Within PBEsol, orthorhombic AuK2As (Cmcm) (-2% equibiaxial strain in (001)) (remark: doubtful) is found to have a mean electronic relative permittivity of 7.432 and a long-wavelength refractive index (mean over directions) of 2.726.